First-principles data

compound  case  theory  remark  Hf-177 isotropic HFCC [MHz]  b(¹⁷⁷Hf) in A∥ = a + 2b [MHz]
monoclinic hafnia  ruthenium in an interstitial position, charge -1, spin 1/2, about C1 symmetry, nucleus: Hf with 7 O at 2.11 to 2.29 Å and 1 Ru at 2.72 Å, 2.72 Å from the atom with the most spin  r2SCAN on HSE06 geometries  hardly checked against measurements for such a metal; this charge is never the stable one; the isotropic part lacks core polarization  -8.47  -0.57